DFT results

phenacite-type Ge3N4, neutral germanium-site vacancy, N-rich limit, 28-atom supercell / PBEsol / ΔEf: 8.98 eV
WMoSi4 in C2/m, neutral Mo vacancy, 36-atom cell, from the pure elements / PBEsol / ΔEf: 3.87 eV
TaMoSe2Te2 in P3m1, neutral antisite tellurium on the selenium sublattice (next to 3 Mo), 24-atom host supercell, chemical potentials taken from the elemental phases / LDA (remark: doubtful: it includes the strain energy of another functional's geometry) / ΔEf: 0.33 eV
Se in P3_121, neutral oxygen in an interstitial position, 27-atom host supercell, chemical potentials taken from the elemental phases / PW91 (remark: doubtful: it includes the strain energy of another functional's geometry) / ΔEf: 0.29 eV
GaP in R-3m, neutral gallium-site vacancy, P-rich limit, 28-atom supercell / PBEsol / ΔEf: 2.35 eV
CuAlSiSe4 in I-4, neutral Se-on-Si antisite, 35-atom cell, from the pure elements / r2SCAN (remark: doubtful: it includes the strain energy of another functional's geometry) / ΔEf: 2.83 eV
BaTi2As2O in P4/mmm, neutral antisite titanium on the arsenic sublattice, 24-atom host supercell, chemical potentials taken from the elemental phases / PET-OMat-S (machine-learned potential) / ΔEf: 4.48 eV
Nb3AlC2 in P6_3/mmc, neutral niobium-site vacancy (3-fold site), 48-atom host supercell, chemical potentials taken from the elemental phases / PET-OMAD-S (machine-learned potential) / ΔEf: 3.82 eV
Sn5Si in P-3m1, neutral antisite silicon on the tin sublattice (site 2 of 5), Sn-rich limit, 36-atom supercell / LDA (remark: doubtful: it includes the strain energy of another functional's geometry) / ΔEf: -0.13 eV
Mg2TiSnO6 in R3, neutral hydrogen in an interstitial position, 40-atom host supercell, chemical potentials taken from the elemental phases / PET-OMat-S (machine-learned potential) / ΔEf: 0.48 eV
LaAuGe in P6_3mc, neutral germanium-site vacancy, 24-atom host supercell, chemical potentials taken from the elemental phases / PBEsol (remark: doubtful: it includes the strain energy of another functional's geometry) / ΔEf: 2.59 eV
LiNbO2 in P6_3/mmc, neutral oxygen self-interstitial, 32-atom host supercell, chemical potentials taken from the elemental phases / LDA / ΔEf: 1.34 eV